Calculated properties

Within DFT (LDA), CuBiSCl2 (Cmcm) (-1% uniaxial strain along [100]) is found to have an electron effective mass of 0.40 m_e.

Within DFT (LDA), MgAl2ZrO6 (Imm2) (remark: doubtful) is found to have an electron effective mass of 2.04 m_e.

Within PBE+D3(BJ), Hf2ZrS6 (R-3) (+1.5% biaxial strain in the (0001) plane) is found to have an electron effective mass of 0.66 m_e.

ScInN2 (P-3m1) was studied in DFT-PBE, where its electron effective mass equals 0.38 m_e.

Ag6Al5GaO12 (P-31m) was studied in DFT-r2SCAN, where its electron effective mass equals 0.49 m_e.

When unstrained SiC (α, P63mc) is measured, the electron mass is 0.6 m_e (averaged effective mass). 33R-SiC (uniaxial strain ε = -1.5% along [11-20]) was studied in DFT-PBEsol, where its electron effective mass equals 0.48 m_e.

HfZrSi2O8 (P2) was studied in PBEsol+U, where its electron effective mass equals 1.61 m_e.

Within DFT-PBEsol, ZnSeO3 (Pbca) (uniaxial strain ε = +1.5% along [100]) (remark: doubtful: the k-points may have missed a band edge, or a crossing of bands) is found to have an electron effective mass of 0.96 m_e.

Within DFT-PBEsol, Ti3Pt3Ge2Si (C222) is found to have an electron effective mass of 0.55 m_e.

Within DFT-PBE, cubic KAlO2 is found to have an electron effective mass of 0.44 m_e.

HfZrO4 (P21/m) (uniaxial strain ε = +1% along [100]) was studied in DFT (LDA), where its electron effective mass equals 0.83 m_e.

SnSi5C6 (Cm) was studied in revPBE, where its electron effective mass equals 0.30 m_e.